bare Ru(0001) slab, one impact of a neutral 75 eV Ar atom, impinging along the normal, 0.1 Å off the middle of the widest gap between top atoms, lateral distances 1.46 Å and 1.58 Å to two Ru atoms at the top, 0 K slab; r²SCAN molecular dynamics (remark: not checked against measurements; a longer run might end differently; not converged with the k-mesh; one trajectory, not a mean); count of broken slab bonds among the remaining atoms after relaxation 8; number of bonds newly made in the slab between the atoms left, after relaxation 5
amorphous SiO2 with 1.4 free OH per nm², one impact of a neutral 25 eV O atom, incident along the normal, aimed at a point 0.1 Å from the highest Si atom, on a line that passes 1.28 Å from O at the top and 1.96 Å from H 0.1 Å above the top, slab at 0 K; r²SCAN molecular dynamics (remark: not checked against measurements; one trajectory, not a mean; a learned potential made the glass); count of broken slab bonds among the remaining atoms after relaxation 0.00; number of bonds newly made in the slab between the atoms left, after relaxation 0.00
single-layer WS₂, one impact of a neutral 5 eV H atom, perpendicular impact, aimed 0.49 Å laterally from a surface S at the very top and 1.42 Å from a W atom 1.6 Å beneath the top, 0 K slab; r²SCAN molecular dynamics (remark: not checked against measurements; one trajectory, not a mean); number of slab bonds that remain broken 0.00